Calculated properties

SrGeV2O8 (No. 147), neutral germanium antisite on the vanadium site, calculated in a cell of 36 atoms
functional: LDA+U
net spin magnetic moment per cell: 1 Bohr magnetons
largest local spin magnetic moment μ_spin: 0.436 Bohr magnetons

Ag2Cu3F8(110) (No. 12), 10.2 Å thick
functional: r²SCAN+rVV10
largest local spin magnetic moment μ_spin: 0.770 Bohr magnetons

CdCo2F6 (No. 162)
functional: r²SCAN
remark: doubtful: two programs disagree under PBEsol
electron effective mass: 0.49 mₑ

SiGe (No. 115), bismuth atom occupying a germanium lattice site (next to 4 Si), 1-in-32 replacement
functional: optB88-vdW
remark: doubtful: it includes the strain energy of another functional's geometry
substitutional energy: 1.62 eV

RuCo2Cu (No. 119)
functional: r²SCAN
a-axis length: 3.656 Å
c lattice constant: 7.230 Å

ScHfIrCo (No. 216), neutral iridium antisite on the hafnium site, calculated in a cell of 32 atoms
functional: r²SCAN
near-Fermi-level density of states (DOS, window half-width ≈ 0.4 eV): 0.407 states/eV per atom
near-EF spin polarization: 29.90 %
net spin magnetic moment per cell: 9.282 Bohr magnetons
largest local spin magnetic moment μ_spin: 1.590 Bohr magnetons

CsRhSe2 (P-3m1), neutral Rh interstitial, 36-atom cell
functional: HLE16
net spin magnetic moment per cell: 1 Bohr magnetons
largest local spin magnetic moment μ_spin: 0.556 Bohr magnetons

Pt2CuAl (P4/mmm), In substituting for Cu, 1 in 8
functional: HSE
substitutional energy: 0.12 eV

Hf4TiSSe9 (No. 8), sheet, 1 ML
functional: rVV10
ionization potential: 5.64 eV

VMo4GeSi2 (No. 140)
functional: PET-OMat-S (machine-learned potential)
softest optical mode frequency at q = 0 (negative if unstable): 119.2 cm^-1

BeHg2Te3 (No. 156), bismuth atom occupying a tellurium lattice site (site 4 of 6), 1-in-24 replacement
functional: HSE
computed largest energy gap near the Fermi level: 0.206 eV
computed E_gap (HOMO-LUMO): 0.000 eV

UPt4B (No. 191)
functional: r²SCAN
near-Fermi-level density of states (DOS, window half-width ≈ 0.4 eV): 0.911 states/eV per atom
near-EF spin polarization: 66.48 %
largest local spin magnetic moment μ_spin: 2.469 Bohr magnetons